DFT results

1. TaNbN [P31m], neutral O interstitial, 27-atom cell: r2SCAN meta-GGA maximum host-atom displacement Δr_max 0.089 Å
2. Bi2Al4O9 [Pbam], neutral O vacancy (site 1 of 4), 30-atom cell: DFT (PBEsol) calculated largest gap near E_F 1.284 eV, calculated highest occupied to lowest unoccupied eigenvalue gap 0.442 eV
3. monoclinic TaVH(010) [Cm], 4.8 Å thick: DFT (PBEsol) workfunction 3.69 eV
4. ordered Mg0.5Zn0.5O, (110) slab, approx. thickness: 8 Å, orientation: {100} (parent cubic basis), substitution: Hg for outermost Zn: DFT (PBEsol) workfunction 3.46 eV
5. OsRu3B8 [Amm2], neutral Ru vacancy (site 2 of 2), 36-atom cell: DFT-LDA mean outward relaxation of the nearest neighbours around the defect -0.086 Å, maximum host-atom displacement Δr_max 0.141 Å
6. Fe3Pt2Pd3Ni4 [P2/m], Au substituting for Pt, 1 in 4: DFT (PBEsol) density of electronic states g(E) within roughly 0.4 eV on either side of the Fermi level 0.930 states/eV per atom, spin polarization near E_F -55.25 %, total spin moment per cell 27.26 Bohr magnetons, maximum local spin moment 3.092 Bohr magnetons
7. rhombohedral Mg2CdZnS4 [R3m], P_{S} center (next to 1 Mg and 3 Zn), 1-in-16 replacement: r2SCAN meta-GGA cell length a 4.007 Å, lattice constant c 38.99 Å, doped-site bond distance d_avg, averaged over the 4 nearest neighbours 2.443 Å, relative variation of the volume per atom 0.447 %
8. θ-Al2Cu [I4/mcm]: DFT (PBE) density of electronic states g(E) within roughly 0.4 eV on either side of the Fermi level 0.349 states/eV per atom